DFT results

The (110) surface of HfPdCu (space group I4mm) (14.3 Å film) was studied in r2SCAN, where its work function Φ equals 4.4 eV.
Mg3S2Se (space group Cm) was studied in HSE06, where its theoretical Eg equals 4.0 eV.
A (100) surface slab of NbMo2Al8 (around 14 Å in thickness, indices relative to the ordered structure's axes, outermost Al exchanged for Ti) was studied in HISS, where its theoretical Eg equals 0.0 eV.
The (110) surface of TiPdCuIn (space group F-43m) (8.9 Å film) was studied in r2SCAN, where its work function Φ equals 4.4 eV.
La3As2S (space group P-3m1) was studied in PET-MAD-S 1.6 (machine-learned potential) (remark: without LO-TO splitting), where its highest-frequency Γ mode without LO–TO splitting equals 220 1/cm.
Within HSE12, GaAl2P2Sb (space group Imm2) is found to have a theoretical maximum bandgap in the neighbourhood of the Fermi energy of 1.684 eV and a theoretical electronic gap between occupied and empty levels of 1.684 eV.
The (001) face of Ag4TeO5 (space group I4/m) (3.9 Å thin film) was studied in r2SCAN, where its E_vac − E_CBM equals 5.3 eV.
Al substituting for Ga in Zr5Ga2C3 (space group C2/m) (1 in 6) was studied in r2SCAN, where its lattice parameter a equals 5.782 Å, its b equals 3.338 Å, its c-axis length equals 17.00 Å, its average nearest-neighbor distance at the 12-coordinate dopant site equals 3.175 Å and its ΔV_atom/V_atom equals 0.361 %.
Within r2SCAN, h-ScRuSi is found to have a D(E) averaged from about 0.4 eV below to about 0.4 eV above EF of 0.270 states/eV per atom.
Within PET-MAD-S 1.6 (machine-learned potential), Zr6RuInSi (space group P-6) is found to have a Hill shear modulus of 42.65 GPa, a polycrystalline Young's modulus (Hill) of 111.8 GPa, a frequency of the highest optical mode at Γ in the computed cell of 296.3 1/cm, a Zr6RuSi2–Zr6RuIn2 mixing energy (P-62m endmembers as reference) of -16.00 meV per atom, a ν_VRH of 0.311 and an isotropic aggregate VP of 4.738 km/s.
A neutral V-on-Ga antisite in VCuGa2 (space group P4/mmm) (32-atom cell) was studied in r2SCAN, where its D(E) averaged from about 0.4 eV below to about 0.4 eV above EF equals 0.405 states/eV per atom.
Within PET-MAD-S 1.6 (machine-learned potential), Ti2Ta4Nb (space group P-1) is found to have a volume of 18 Å³/atom.
CoAl6Ge2 (space group P31m) was studied in LDA, where its D(E) averaged from about 0.4 eV below to about 0.4 eV above EF equals 0.295 states/eV per atom.
Within GAM, Ag7InSn2 (space group C2/m) is found to have a D(E) averaged from about 0.4 eV below to about 0.4 eV above EF of 0.317 states/eV per atom and an Ag7Sn3–Ag7In3 mixing energy (C2/m endmembers as reference) of 1.461 meV per atom.
The (101) face of FePt5 (space group P4/mmm) (8.0 Å thin film) was studied in TM, where its total magnetic moment per atom equals 0.7 Bohr magnetons per atom.
Within LDA, substitutional Ti on the Ca site in CaF2 (space group Fm-3m) (on 1 of 16 sublattice sites) (remark: doubtful: it includes the strain energy of another functional's geometry) is found to have an energy of substitution of 4.3 eV.
A (0001) film of Pt3Au2 (about 12 Å thick ({111} on the underlying cubic axes), with Ni for the outermost Pt) was studied in PBEsol+DMFT, where its theoretical Eg equals 0.0 eV.
In2Te2S3 (space group C2/m) was studied in HSE06+D3 (remark: doubtful: the cell and its end members may not have kept one structure), where its In2Te5–In2S5 mixing energy (C2/m endmembers as reference) equals -27.28 meV per atom.
Substitutional Mn on the Fe site in LaFeCN (space group P4/nmm) (on 1 of 8 sublattice sites) was studied in r²SCAN+rVV10, where its D(E) averaged from about 0.4 eV below to about 0.4 eV above EF equals 0.262 states/eV per atom, its spin polarization P close to the Fermi level equals 38.63 %, its total spin magnetic moment of the cell equals 14.18 μ_B and its maximum local spin moment equals 2.209 μ_B.
Within optB86b-vdW, the (11-20) face of RuRh2 (space group P-3m1) (6.7 Å thin film) is found to have a D(E) averaged from about 0.2 eV below to about 0.2 eV above EF of 1.588 states/eV per atom.
Co2ZnGe (space group P4/mmm) was studied in PBEsol+DMFT, where its long-time d-shell moment in the paramagnet (maximum over sites) equals 0.184 μ_B and its maximum instantaneous local moment of a d shell equals 1.346 μ_B.
Within PBEsol, substitutional Rh on the Al site in NiAl2O4 (space group I4_1/amd) (on 1 of 8 sublattice sites) is found to have a D(E) averaged from about 0.4 eV below to about 0.4 eV above EF of 0.361 states/eV per atom, a spin polarization P close to the Fermi level of -97.92 %, a total spin magnetic moment of the cell of 8 μ_B and a maximum local spin moment of 1.524 μ_B.
Substitutional Hf on the vanadium site in C15 TaV2 (on 1 of 16 sublattice sites) was studied in SG4, where its D(E) averaged from about 0.4 eV below to about 0.4 eV above EF equals 1.241 states/eV per atom.
Within LDA, orthorhombic KNbO3 is found to have a theoretical maximum bandgap in the neighbourhood of the Fermi energy of 1.917 eV and a theoretical electronic gap between occupied and empty levels of 1.917 eV.
Within PBEsol, a neutral Ga-on-Zr antisite (11-fold site) in Zr5Ga2Sb (space group Fmmm) (32-atom supercell) is found to have a D(E) averaged from about 0.4 eV below to about 0.4 eV above EF of 0.999 states/eV per atom.
The (010) face of TaW2Mo (space group Imm2) (4.5 Å thin film) was studied in PBEsol, where its D(E) averaged from about 0.2 eV below to about 0.2 eV above EF equals 1.219 states/eV per atom.
The (110) face of MoMnFeAl (space group F-43m) (4.1 Å thin film) was studied in PBEsol+SOC, where its surface energy per unit area equals 2.7 J/m2.
The (100) face of NbW4 (space group C2/m) (13.0 Å thin film) was studied in HSE03, where its theoretical Eg equals 0.0 eV.
HgBi2 (space group P-3m1) was studied in r2SCAN, where its lattice parameter a equals 4.509 Å, its c-axis length equals 5.780 Å, its ρ_calc equals 10.09 g cm⁻³, its mean nearest-neighbour distance equals 3.168 Å and its shortest interatomic distance equals 3.094 Å.
Within HISS, the (10-11) face of Pd2NiGe4 (space group R-3m) (9.9 Å thin film) is found to have a D(E) averaged from about 0.2 eV below to about 0.2 eV above EF of 0.314 states/eV per atom.
A (110) surface slab of Ca2YZn3 (around 8 angstroms thick, outermost calcium swapped out for magnesium) was studied in r2SCAN, where its work function Φ equals 3.7 eV.
Within r2SCAN, ordered Ba0.75Ca0.25Te (space group Cmmm) is found to have a harmonic average of the effective mass of holes over crystal directions of 0.404 m_0.